Calculated properties

We ran DFT-r2SCAN on trigonal Li3AmP2 in P-3m1 and found that its formation enthalpy is -0.99 eV atom⁻¹. When rhombohedral LaI2F in R3m is calculated with r2SCAN+rVV10, the formation enthalpy is -2.73 eV atom⁻¹. We ran r2SCAN+U on Mn3B7O13F boracite and found that its formation enthalpy is -2.62 eV atom⁻¹. When monoclinic KSbSiS4 in P21/c is calculated with r2SCAN+rVV10, the formation enthalpy is -0.87 eV atom⁻¹. We ran DFT-r2SCAN on SrPt5Al2 in Immm and found that its formation enthalpy is -0.92 eV atom⁻¹. When C10H6CdN12 in I41/amd is calculated with r2SCAN+rVV10, the formation enthalpy is 0.13 eV atom⁻¹. We ran r2SCAN+rVV10 on AgTe2 in Pnnm and found that its formation enthalpy is -0.03 eV atom⁻¹. When PtCu9Au2 in P4/mmm is calculated with DFT-r2SCAN, the formation enthalpy is -0.09 eV atom⁻¹.